Computed values

We ran DFT (r2SCAN) on bismuth niobium oxide (BiNb5O15) (space group P-1) and found that its bulk elastic modulus is 116 GPa.